Calculated properties

Hf2Mg2O10TiZr [#8]; DFT (LDA) (remark: doubtful: it includes the strain energy of another functional's geometry); ΔE_mix vs. Amm2 MgHfTiO5 and Amm2 MgHfZrO5 2.735 meV atom⁻¹